Computed values

With r2SCAN+U, we obtain for triclinic La2Mo2O9 [P-1] a ΔG_O* − ΔG_OH* of 2.45 eV, an OH adsorption free energy of 2.12 eV and an abs(ΔG_O* − ΔG_OH* − 1.6 eV) of 0.85 eV.